{"formula": "GaSbSe2Te", "sg": "Cm, No. 8", "xc": "PBE+D3(BJ)", "volume [Å³ per atom]": 25}
{"formula": "CNbTa(11-20) surface", "sg": "P3m1, No. 156", "case": "6.2 Å thick layer", "xc": "DFT (PBE)", "work function [eV]": 3.5}
{"formula": "PbSi4C5", "sg": "I-4", "case": "neutral Si interstitial, 30-atom cell, from the pure elements", "xc": "DFT-LDA", "remark": "doubtful: it includes the strain energy of another functional's geometry", "formation energy [eV]": 7.2}
{"formula": "FeB", "sg": "Pnma", "case": "(001) surface, 4.0 Å film", "xc": "DFT (PBE)", "magnetic moment [μB per atom]": 1.0}
{"formula": "NbO4Ti", "case": "(100) slab, thickness ≈ 10 Å, indexed as {110} in the underlying tetragonal cell, S substituted for the outermost O", "xc": "revPBE+U", "magnetic moment [μB per atom]": 0.1}
{"formula": "ZnS (zinc monosulfide)", "case": "(10-10) slab, about 10 Å thick, with tellurium in place of the outermost sulfur", "xc": "HSE06 hybrid DFT", "calculated smallest direct gap [eV]": 1.772}
{"formula": "Rh2CoNiTiAl3", "sg": "Amm2", "xc": "PET-OMat-S (machine-learned potential)", "formation energy [eV per atom]": -0.8}
{"formula": "orthorhombic copper germanium selenide(100) surface", "case": "4.0 Å thick layer", "xc": "DFT (PBEsol)", "mean distance to the nearest neighbour [Å]": 2.315, "distance between the film's outermost nuclei [Å]": 2.576, "shortest distance between two atoms [Å]": 2.311}